crystal  symmetry  method  result
NiCu3  Cmmm  r²SCAN  mean Bader atomic volume of nickel 11.4 Å³; mean Bader atomic volume of copper 11.0 Å³
NiCu5Zn6  Cmmm, #65  r²SCAN  interband ε2 at 0.5 eV 56; interband ε2 at 0.75 eV 15; interband ε2 at 1 eV 7.6; interband ε2 at 1.25 eV 4.8; interband ε2 at 1.5 eV 4.0; interband ε2 at 2 eV 6.7